1. CH$_2$CHC(O)CHCHCCH adsorbate on Mo(110): rev-vdW-DF2 minimum bond length from adsorbed-species carbon to surface molybdenum 2.19 Å, minimum bond length from adsorbed-species oxygen to surface molybdenum 2.08 Å, r$_{max}$(C–C), adsorbate-internal bonds 1.51 Å, internal C-O bond length of the adsorbate 1.37 Å